Simulation summary

Within r2SCAN+rVV10, Ge(110) bearing one H per top Ge atom, following adsorption of 2.2 HCl per nm² (1.36 nm² supercell) (remark: a rebuilt layer, which a real surface needn't reach; from a provisional projection) is found to have an initial mean ICOHP of intact Ge–Ge backbonds, surface Ge later bonded to 1 added Cl of -5.32 eV and a bond-averaged ICOHP for intact back bonds from surface Ge with 1 added Cl to neighboring Ge, after modification of -5.31 eV.